At the GGA-PBE level, MgZrF6 (Fm-3m) shows a mean electronic dielectric constant ε∞ of 2.004 and a wavenumber of the lowest-lying optical phonon at the Brillouin zone centre (negative if imaginary) of 24.99 cm-1. According to GGA-PBE, PbGe2SiO8 (P2) (with the lattice vectors of SnGe2SiO8) (remark: doubtful) has a mean electronic dielectric constant ε∞ of 5.087 and a directionally averaged long-wavelength refractive index of 2.256. According to GGA-PBEsol, wurtzite ZnO (P6_3mc) (at a pressure of 4 GPa) (remark: doubtful) has a mean electronic dielectric constant ε∞ of 5.542. Experiment gives ZnO (wurtzite, P63mc) at ambient pressure an electronic permittivity of 3.72 (low temperature). According to GGA-PBEsol, HfSiC2 (P6_3mc) (with the lattice vectors of TiSiC2) (remark: doubtful) has a mean electronic dielectric constant ε∞ of 15.20.